Calculated properties

GaGe2Sb (space group I-42d), 6 GPa by r²SCAN+D3(BJ)-ATM+SOC => calculated direct gap Eg,dir 0.415 eV
iodine trifluoride (space group Cmc21), 4 GPa by HSE06+D3(BJ) => calculated direct gap Eg,dir 2.819 eV
Cs2KInBr2Cl2 (space group P2/m) by PBEsol => me* 0.65 m₀
WVTiC3 (space group P-6) by HSE06 (remark: without LO-TO splitting) => highest optical phonon frequency at Γ 684 1/cm
silver(II) sulfate (space group P-1), +3% (010) biaxial strain by PBEsol => calculated energy band gap 0.0 eV
BaVNiP2 (space group I-4m2), -0.8% (110) biaxial strain by vdW-DF-cx => net spin moment 0.2 μ_B/atom
CaSrNF (space group R3m) by r²SCAN (remark: doubtful) => orientationally averaged effective hole mass (harmonic average) 4.130 m₀
Nb3B4 (space group Immm) by r²SCAN => longest B–X distance (X = first-shell neighbor) 1.842 Å
TiVCo2Bi2 (space group P-4m2) by MS0 (remark: doubtful) => calculated energy band gap 0.0 eV
Cs2HgSnTe4 (space group I-42m) by mBJ => orientationally averaged effective hole mass (harmonic average) 0.661 m₀
MgHfRuCu (space group F-43m) by rSCAN => cell volume per atom 16 Å^3/atom
Be4Br6ICl (space group P1) by SevenNet-l3i5+D3(BJ) (machine-learned potential) => bulk modulus B0 11 GPa
PtAg3 (space group Pm-3m), -1% (111) biaxial strain by r²SCAN+SOC => calculated energy band gap 0.0 eV
Ag2GaBSe2S2 (space group C2) by r²SCAN+D3(BJ) => enthalpy of formation -0.4 eV per atom
gamma-TiAl (space group P4/mmm) by PBEsol (remark: without LO-TO splitting) => highest optical phonon frequency at Γ 312 1/cm
YGe3 (space group Cmcm) by MACE-MPA-0 (machine-learned potential) => cell volume per atom 21 Å^3/atom
RuAsSe (space group P21/c) by HSE06 => cell volume per atom 17 Å^3/atom
HfMo2Si6 (space group C222) by PBEsol => enthalpy of formation -0.6 eV per atom
calcium fluoride (space group P-62m) by r²SCAN => calculated energy band gap 7.9 eV [lab value: CaF2 (Fm-3m): band gap 11.92 eV]
TiTa2AlC2 (space group P63/mmc) by LAK => DOS within ~0.4 eV of EF 0.267 states/eV per atom
titanium monoselenide (space group Pnma) by vdW-DF3-opt2 => DOS within ~0.4 eV of EF 0.643 states/eV per atom
Ag6In (space group C2/m) by r²SCAN+SOC (remark: doubtful: it includes the strain energy of another functional's geometry) => enthalpy of formation 0.0 eV per atom
Ni4Ag4Ge (space group I4/mmm) by PBEsol (remark: without LO-TO splitting) => highest optical phonon frequency at Γ 222 1/cm
LaAgSb2 (space group P4/nmm) by r²SCAN => cell volume per atom 27 Å^3/atom
chalcopyrite copper indium sulfide (space group I-42d) by r²SCAN => lattice parameter a 5.521 Å, unit cell dimension c 11.13 Å, D_calc 4.746 g/cm3, average nearest-neighbour interatomic distance 2.356 Å, shortest In–neighbor distance in the first coordination shell 2.491 Å, longest In–X distance (X = first-shell neighbor) 2.491 Å [lab value: a = 5.545, c = 11.08 Å (chalcopyrite, 300 K), density 4.75 g/cm³ (chalcopyrite)]
Sn2PtS2Se4 (space group P3m1) by r²SCAN+rVV10 => calculated direct gap Eg,dir 1.164 eV
CrMo (space group Fd-3m) by r²SCAN => enthalpy of formation 0.2 eV per atom
Na2CdSnSTe3 (space group Cm), on the lattice of Na2ZnSnSTe3 by r²SCAN => calculated energy band gap 0.7 eV
BaMgAg2Al (space group I-4m2) by N12 => DOS within ~0.2 eV of EF 0.548 states/eV per atom
Rb2AuI (space group P4/mmm), constrained to the Rb2AuBr lattice by HSE06 => calculated energy band gap 1.8 eV
Rb2HgGeSe4 (space group I-42m) by TASK => orientationally averaged effective hole mass (harmonic average) 0.984 m₀
HfRhNiCu (space group Pmmm) by PBEsol+DMFT => max. long-lived d moment (PM state) 0.024 μ_B, maximum short-time (τ = 0) d-shell moment 1.169 μ_B, QP mass enhancement 1.087